Calculated properties

LaCr$_{2}$Si$_{2}$ [I4/mmm, No. 139], uniaxial strain ∥ [110]: -0.8%
functional: BEEF-vdW
magnetization M: 0.00 μB/atom